Simulation summary

Crystal, System, Theory, Remark, Isotropic component of the ¹⁷O hyperfine tensor [MHz], ¹⁷O hyperfine coupling A_xx (smallest-magnitude principal value) [MHz], ¹⁷O hyperfine principal value (intermediate in magnitude) [MHz], Oxygen-17 principal hyperfine parameter A of largest magnitude [MHz]
amorphous In-Ga-Zn-O (In:Ga:Zn = 1:1:2), "O atom (neighbours Zn at 1.96 Å (which has 3 O), Zn at 2.02 Å (4 O), In at 2.19 Å (6 O), Ga at 2.23 Å (6 O), In at 2.37 Å (4 O); 3.15 Å from the defect) at an O vacancy with one H 3.1 Å away (charge 0; as H on metal; the missing O was bonded to 2 Ga and 1 Zn; the metals nearest to the vacant site are In at 1.9 Å, Zn at 2.2 Å, Ga at 2.7 Å, In at 3.0 Å and Ga at 3.1 Å)", HSE06 on r2SCAN geometries, not checked against measurements; a learned potential made the glass; it may ionize in a larger cell; this form is never the stable one in HSE06, -106, -88.0, -88.0, -142
amorphous In-Ga-Zn oxide (In:Ga:Zn = 5:1:6), "O atom (neighbours Zn at 1.83 Å (which has 3 O), Zn at 1.89 Å (4 O), Zn at 2.00 Å (4 O); 2.74 Å from the defect) at an O vacancy (charge +1; the missing O was bonded to 2 In and 2 Zn; nearest metals Zn at 2.1 Å, In at 2.1 Å, Zn at 2.2 Å, In at 2.3 Å and Ga at 3.7 Å)", r2SCAN, not checked against measurements; a learned potential made the glass; the structure isn't a minimum in HSE06; it may ionize in a larger cell; this form is never the stable one in HSE06, -47.0, -40.9, -41.3, -58.9